First-principles data

IO₆PtRb (space group P312, #149), -0.8% biaxial strain in the (11-20) plane by r²SCAN → frequency of the lowest Γ-point optical mode (negative values denote imaginary frequencies) 71.13 cm-1, mean electronic dielectric constant ε∞ 3.718, directionally averaged long-wavelength refractive index 1.928
FrOsF6 (space group R-3m) by MS0 → maximum atom-resolved spin moment 2.261 μB
GeO₄Si (space group I4₁md, #109), -1% uniaxial strain along [110] by rigid-ion Morse (force field) → elastic strain energy 0.969 meV per atom, uniaxial tensile stress (negative in compression) -3.509 GPa
AgGaO₈Se₂ (space group C2/m, #12) by HSE12s → atomic volume 14.0 Å^3/atom
BaCaTe₂ (space group R3m, #160) by HSE → computed smallest direct gap 2.830 eV
Al₄AsSb₃ (space group Pmm2, #25) by r2SCAN50 → atomic volume 26.9 Å^3/atom
AgAlZr₂ (space group P4/mmm, #123) by r²SCAN → elastic constant C13 92.78 GPa, elastic constant C33 158.7 GPa, elastic constant C44 77.90 GPa, Voigt-Reuss-Hill Poisson ratio ν_VRH 0.322, polycrystalline P-wave velocity 4.982 km s⁻¹, aggregate shear-wave velocity VS 2.554 km s⁻¹
BeCd₂Se₄Zn (space group R3m, #160) by GGA-PBEsol → harmonic average of the effective mass of holes over crystal directions 0.251 m0, G_VRH 20.81 GPa, Hill-averaged Young's modulus 55.79 GPa, elastic constant C11 83.64 GPa, elastic constant C12 40.45 GPa
As₂Ba₂Sr (space group P3̄m1, #164) by r²SCAN (remark: doubtful) → static relative permittivity 18.6
InAl3AsP3 (space group Amm2) by HSE → computed band-gap energy 1.61 eV
BrH₂ISr₂ (space group P4mm, #99) by PBEsol+D3(BJ) → E_f -1.79 eV atom⁻¹
Al₄HgIn₃Zn₄ (space group I4mm, #107) by HSEsol+SOC (remark: doubtful) → mean density of states in a window of roughly ±0.4 eV centred on EF 0.279 states/eV per atom
GaOSc₃ (space group Pm3̄m, #221) by r2SCAN+rVV10 → atomic volume 16.2 Å^3/atom
SrPdCu4 (space group P-6m2) by HSE → frequency of the lowest Γ-point optical mode (negative values denote imaginary frequencies) 73.68 cm-1
OZn, +1.6% biaxial strain in the (10-10) plane by AM05 → elastic strain energy 3.041 meV per atom, mean in-plane stress σ∥ (positive = tensile) 2.643 GPa
wurtzite MgSe by RS-DDH → computed band-gap energy 4.24 eV [measured: MgSe (zinc blende, F-43m): band gap 4.05 eV (300 K)]
Ag2Au2SeS (space group Pm) by HSE → atomic volume 26.0 Å^3/atom
RhRu₃ (space group P6₃/mmc, #194) by HSE → computed band-gap energy 0.00 eV
CuSn (space group R3̄m, #166) by HSE → mean density of states in a window of roughly ±0.2 eV centred on EF 0.319 states/eV per atom, mean Fermi velocity ⟨vF⟩ 13.69 10⁵ m/s
CTiW (space group P31m, #157) by PBEsol+DMFT → largest lasting magnetic moment of any d shell in the paramagnetic regime 0.075 μB, maximum equal-time d-shell moment 1.556 μB, mass enhancement factor 1.061
CHfSbZr (space group P6̄m2, #187) by r2SCAN+D3(BJ)-ATM+SOC → mean density of states in a window of roughly ±0.2 eV centred on EF 0.455 states/eV per atom
CsHKP (space group P3m1, #156) by GGA-PBEsol → elastic constant C44 3.66 GPa
ScAsS (space group P4/nmm) by PET-OMat-S (machine-learned potential) → bulk modulus K 89 GPa
Na₂SbTe₄Y (space group P2/m, #10) by DFT-LDA (remark: doubtful) → effective mass of electrons 0.17 m0